crystal, space group, system, method, remark, top optical phonon [cm⁻¹]
Ca2AuPd, "P4/mmm, #123", -, LDA, without LO-TO splitting, 219
hexagonal InGaO3, "P63/mmc, #194", uniaxial strain ∥ [11-20]: -1.5%, r2SCAN, without LO-TO splitting, 673
VPd2, Immm, -, rev-vdW-DF2, without LO-TO splitting, 224
Ir2PdLi3, "Cmmm, #65", -, SevenNet-0 (machine-learned potential), without LO-TO splitting, 479